At the r2SCAN ΔSCF level, P on Ge's site next to a vacancy of Si in zinc-blende SiGe (F-43m) (an ordered alloy, charge +1, atom: P with 3 Si at 2.29 to 2.31 Å, part of the defect) (remark: such values missed their lab check, which had only other elements; one k-point can split like atoms by about 0.3 eV) shows a P 2p core-level shift with respect to P_Ge in the +1 charge state of -1.23 eV, an initial-state P 2p binding-energy shift with respect to the P_Ge defect with charge +1 of -1.32 eV and a final-state component of the P 2p CLS (vs. P_Ge with q = +1) of 0.09 eV.

At the HSE06 ΔSCF on r2SCAN geometries level, C_P in zinc-blende InP (F-43m) (charge -1, atom: P with 4 In at 2.55 to 2.61 Å, 4.1 Å from the defect) (remark: such values missed their lab check, which had only other elements; one k-point can split like atoms by about 0.3 eV) shows a P 2p core-level binding energy shift from the defect-free crystal of -0.30 eV.

At the PBEsol ΔSCF on r2SCAN geometries level, P_Si-B_C in 4H-SiC (4H polytype, charge 0, on the C site with 4 Si at 1.89 Å and the Si site with 4 C at 1.88 to 1.89 Å, atom: P with 3 C at 1.84 Å and 1 B at 1.85 Å, part of the defect) (remark: such values missed their lab check, which had only other elements) shows a P 2p core-level shift with respect to P_Si in the +1 charge state of -1.19 eV.

According to PBEsol ΔSCF on r2SCAN geometries, S_O-P_Si in alpha-quartz SiO2 (P3221) (charge +1, atom: P with 3 O at 1.53 to 1.55 Å and 1 S at 2.00 Å, part of the defect) (remark: such values missed their lab check, which had only other elements) has a P 2p core-level shift with respect to P_Si in the +1 charge state of -0.80 eV.

According to HSE06 ΔSCF, a P atom (bonded to 4 In at 2.58 to 2.67 Å; 1.8 Å into the InP from the interface) in a stack of In-terminated InP(001) capped with HfO2 (remark: atoms' shifts narrowly missed their lab check; one small model of the interface) has a P 2p binding energy shift relative to the average inside the InP layer of 0.08 eV.

According to r2SCAN ΔSCF, P_Ga in cubic GaP (charge +2, atom: P with 4 P at 2.24 Å, part of the defect) (remark: such values missed their lab check, which had only other elements; less sure, as charge may have moved towards the hole) has a P 2p core-level binding energy shift from the defect-free crystal of 3.59 eV and a final-state contribution to the P 2p core-level shift relative to the perfect crystal of -0.04 eV.

According to PBEsol ΔSCF on r2SCAN geometries, P_Al in α-Al2O3 (R-3c) (charge -2, atom: P with 3 O at 1.93 to 1.94 Å and 1 Al at 2.51 Å, part of the defect) (remark: such values missed their lab check, which had only other elements) has a P 2p core-level shift with respect to P_Al in the +2 charge state of -7.07 eV.

At the r2SCAN ΔSCF level, P_N-Ge_Ga in hexagonal GaN (charge +1, atom: P with 1 Ge at 2.18 Å and 3 Ga at 2.22 to 2.23 Å, part of the defect) (remark: such values missed their lab check, which had only other elements) shows a P 2p core-level shift with respect to P_Ga in the +2 charge state of -5.25 eV, an initial-state P 2p binding-energy shift with respect to the P_Ga defect with charge +2 of -4.79 eV and a final-state component of the P 2p CLS (vs. P_Ga with q = +2) of -0.46 eV.

According to r2SCAN ΔSCF, P_Si-Mg_Si in beta-Si3N4 (P63/m) (charge -1, atom: P with 4 N at 1.57 to 1.68 Å, part of the defect) (remark: such values missed their lab check, which had only other elements) has a P 2p core-level shift with respect to P_Si in the +1 charge state of -1.42 eV, an initial-state P 2p binding-energy shift with respect to the P_Si defect with charge +1 of -1.45 eV and a final-state component of the P 2p CLS (vs. P_Si with q = +1) of 0.03 eV.